[r2SCAN on HSE06 geometries] baddeleyite-type hafnium dioxide, La–Sc defect pair (La_{Hf}–Sc_{Hf}), charge -1, spin 1/2, about C1 symmetry, nucleus: Sc with 7 O at 2.03 to 2.63 Å, part of the defect, 2.04 Å from the atom with the most spin (remark: transition-metal guests' couplings missed their lab check; this charge is never the stable one): isotropic ⁴⁵Sc hyperfine coupling a = -12.2 MHz, axial ⁴⁵Sc hyperfine coupling b (A∥ = a + 2b) = 0.85 MHz
[DD-PBE0 on HSE06 geometries] 4H-carborundum, Sc–F defect pair (Sc_{Si}–F_{i}), 4H polytype, charge +1, spin 1/2, on the quasi-cubic site of Si, about Cs symmetry, nucleus: Sc with 1 F at 1.88 Å, 4 C at 2.06 to 2.20 Å and 3 Si at 2.60 Å, part of the defect, 2.17 Å from the atom with the most spin (remark: transition-metal guests' couplings missed their lab check): isotropic ⁴⁵Sc hyperfine coupling a = 12.8 MHz, axial ⁴⁵Sc hyperfine coupling b (A∥ = a + 2b) = 27.4 MHz